Calculated properties

With rev-vdW-DF2, we obtain for PbBi2Te2Se2 [P2/m, #10] a formation energy referenced to the R-3m phases of PbBi2Te4 and PbBi2Se4 of 21.90 meV per atom.